Calculations on a surface Pd atom (bonded to H and 9 Pd; 0.1 Å above the adsorbate-free surface's top heavy atom; one of 2 alike) beside reacted SiHCl3 (split into Cl3Si (on Pd) and H (on Pd)) on bare Pd(111) surface (coverage 0.95 × 10¹⁴ cm⁻²) with PBEsol ΔSCF on r2SCAN+rVV10 geometries (remark: its lab check passed, but had no case like this; other products may be lower) yield a BE(Pd 3d5/2) relative to the Fermi edge with single-line experimental calibration of 335.03 eV and a Pd 3d5/2 core-level shift with respect to the substrate line of -0.05 eV.